orthorhombic B4Mg in Pnma
functional: a photovoltaic cell's simulation (drift-diffusion, with HSE06's gap and AMSET on r2SCAN's bands)
PCE under a 638 nm laser: 7.2 %
fill factor under 638 nm laser illumination: 60 %
zero-bias spectral responsivity (SR) at a laser wavelength of 638 nm: 480 mA/W
Voc (638 nm laser): 0.25 V

monoclinic As2Se2Te in P21/c, light: 638, lifetime: 1, gap: HSE06, bands: semilocal
functional: a photovoltaic cell's simulation (drift-diffusion, with HSE06's gap and AMSET on r2SCAN's bands)
PCE under a 638 nm laser: 45.3 %
Voc (638 nm laser): 1.09 V
zero-bias spectral responsivity (SR) at a laser wavelength of 638 nm: 502 mA/W
fill factor under 638 nm laser illumination: 82 %

tetragonal BeCd4Te5 in I-4
functional: a photovoltaic cell's simulation (drift-diffusion, with HSE06's gap and AMSET on r2SCAN's bands)
PCE under a 638 nm laser: 53.2 %
fill factor under 638 nm laser illumination: 82 %
zero-bias spectral responsivity (SR) at a laser wavelength of 638 nm: 501 mA/W
Voc (638 nm laser): 1.29 V

cubic GePtZr in F-43m
functional: a photovoltaic cell's simulation (drift-diffusion, with HSE06's gap and AMSET on r2SCAN's bands)
PCE under a 638 nm laser: 0.00 %

monoclinic BaP2Si in C2/c
functional: a photovoltaic cell's simulation (drift-diffusion, with HSE06's gap and AMSET on r2SCAN's bands)
PCE under a 638 nm laser: 10.7 %
fill factor under 638 nm laser illumination: 53 %
zero-bias spectral responsivity (SR) at a laser wavelength of 638 nm: 242 mA/W
Voc (638 nm laser): 0.84 V